We ran HSE06 on LiCaN [Pnma] and found that its cell volume per atom is 14.1 Å³/atom.